Computed values

Formula; System; Method; Remark; ΔΔE_ads vs. clean surface (positive = weaker binding) [eV]
HCOOH adsorbed on Ir(111) precovered with 2.5 Me-amd per nm²; 1.61 nm² cell, Me-amd: N,N'-dimethylacetamidinate; rev-vdW-DF2; "this method missed its lab check on clean surfaces; the clean surface's cell may differ in width; it binds differently on the clean surface"; -0.11
hydrogen adatom on Al-terminated RuAl(100) bearing 16.1 preadsorbed hydrogen atoms per square nanometre; 1.61 nm² cell; optB88-vdW//rev-vdW-DF2; "the same calculation in rev-vdW-DF2 missed its lab check on clean surfaces; the layer rearranges into a higher form than its reference, and a lower one may exist; the clean surface's cell may differ in width"; -0.06
HF adsorbed on Ru(0001) precovered with 11.8 F per nm²; 1.02 nm² cell; RPBE//rev-vdW-DF2; "the same calculation in rev-vdW-DF2 missed its lab check on clean surfaces; an adsorbed state may be short-lived; it binds differently on the clean surface"; -0.22
NiCp(NO) adsorbed on Ni-terminated δ-Ni2Si(100) (axes b < a < c) precovered with 13.4 Si per nm²; 1.05 nm² cell; rev-vdW-DF2; "this method missed its lab check on clean surfaces; an adsorbed state may be short-lived; an adsorbate's ring lies on the surface, and has nearly left its metal; it binds differently on the clean surface"; 0.15
MoCp2Cl2 adsorbed on Mo(110) precovered with 14.3 Al per nm²; 1.75 nm² cell; rev-vdW-DF2; "this method missed its lab check on clean surfaces; an adsorbed state may be short-lived; it may split as it lands; the clean surface was searched harder than the layer; it binds differently on the clean surface"; 1.73
Rh(C2H4)2(C5H7O2) on Al-precovered Rh(211) (5.6 Al per nm²); 1.78 nm² cell, acac: acetylacetonate; optB88-vdW//rev-vdW-DF2; "the same calculation in rev-vdW-DF2 missed its lab check on clean surfaces; it may split as it lands; it binds differently on the clean surface"; -0.13
Ni(CH2CHCH2)Cp adsorbed on Ni/Si-terminated NiSi(111) precovered with 7.8 Ni per nm²; 1.16 nm² cell; optB88-vdW//rev-vdW-DF2; "the same calculation in rev-vdW-DF2 missed its lab check on clean surfaces; it binds differently on the clean surface"; -1.50
SiH3SiH2 coadsorbed with a pre-existing acetylacetonate adlayer (2.6 acac per nm²) on a Co/Si-terminated CoSi(100) slab; 1.56 nm² cell, acac: acetylacetonate; optB88-vdW//rev-vdW-DF2; "the same calculation in rev-vdW-DF2 missed its lab check on clean surfaces; the clean surface's cell may differ in width"; 1.48
SiHCl2 adsorbed on Si-terminated MnP-type RhSi(011) (axes b < a < c) precovered with 12.6 Si per nm²; 1.58 nm² cell; r2SCAN+rVV10//rev-vdW-DF2; "the same calculation in rev-vdW-DF2 missed its lab check on clean surfaces; an adsorbed state may be short-lived; the search may have missed a lower arrangement of the layer"; 0.67
SiHCl2 adsorbate on tetragonal WSi2(112) (Si termination) precovered with CH3 at 4.8 nm⁻²; 1.24 nm² cell; r2SCAN+rVV10//rev-vdW-DF2; "the same calculation in rev-vdW-DF2 missed its lab check on clean surfaces; the surface itself rearranges; the layer rearranges into a higher form than its reference, and a lower one may exist; an adsorbed state may be short-lived"; 0.89
SiH3N(CH3)2 adsorbed on a silicon-terminated C54 TiSi2(111) surface already carrying 3.7 N(CH3)2 per square nanometer; 1.36 nm² cell; RPBE//rev-vdW-DF2; "the same calculation in rev-vdW-DF2 missed its lab check on clean surfaces; an adsorbed state may be short-lived; it may split as it lands; it binds differently on the clean surface"; 0.28
MoBr4 adsorbate on Si-terminated Mo3Si(110) bearing 7.4 Br atoms nm⁻²; 1.35 nm² cell; r2SCAN+rVV10//rev-vdW-DF2; "the same calculation in rev-vdW-DF2 missed its lab check on clean surfaces; it may split as it lands; it binds differently on the clean surface"; 2.82
SiH3Cl adsorbed on Si-terminated CoSi2(111) precovered with 3.4 acac per nm²; 1.49 nm² cell, acac: acetylacetonate; optB88-vdW//rev-vdW-DF2; "the same calculation in rev-vdW-DF2 missed its lab check on clean surfaces; the layer has a lower arrangement that the search missed; the clean surface's cell may differ in width"; 0.05
AlH(CH3)2 adsorbed on Al-terminated Al3Ti(110) precovered with 6.4 I per nm²; 1.4 nm² cell; r2SCAN+rVV10//rev-vdW-DF2; "the same calculation in rev-vdW-DF2 missed its lab check on clean surfaces; the surface itself rearranges; the layer rearranges into a lower form than its reference; an adsorbed state may be short-lived; the layer has a lower arrangement that the search missed; it binds differently on the clean surface"; 0.65
Al(C2H5)3 adsorbate on Al-terminated Al3Ta(110) bearing 5.7 Br atoms nm⁻²; 1.4 nm² cell; optB88-vdW//rev-vdW-DF2; "the same calculation in rev-vdW-DF2 missed its lab check on clean surfaces; an adsorbed state may be short-lived; it may split as it lands; it binds differently on the clean surface"; 0.01
Cu(hfac)(vtms) adsorbed on Al-terminated θ-CuAl2(001) precovered with 13.7 H per nm²; 1.83 nm² cell, hfac: hexafluoroacetylacetonate, vtms: vinyltrimethylsilane, SiC5H12; RPBE//rev-vdW-DF2; "the same calculation in rev-vdW-DF2 missed its lab check on clean surfaces; the surface itself rearranges; the layer rearranges into a higher form than its reference, and a lower one may exist; it may split as it lands; may include a further rebuilding of the surface; it binds differently on the clean surface"; 1.14